{"formula": "Ag1 Mn1 P2 Se6", "sg": "No. 5", "xc": "r2SCAN+rVV10", "band centre from the Fermi level (filled shells, Se 4p) [eV]": -3.12}
{"formula": "CaMg2Pd4Sn", "sg": "R-3m", "xc": "r2SCAN meta-GGA", "mean Bader charge (Ca) [e]": 1.33, "mean Bader charge (Mg) [e]": 1.56, "mean Bader charge (Pd) [e]": -1.21, "mean Bader charge (Sn) [e]": 0.38}
{"formula": "Au1 In1 Sr2", "sg": "No. 123", "xc": "r2SCAN meta-GGA", "states at the Fermi level [per eV per atom]": 0.66}
{"formula": "Dy1 Li3 Pm2 Te6", "sg": "No. 12", "xc": "r2SCAN+rVV10", "volume [Å³ per atom]": 29.2}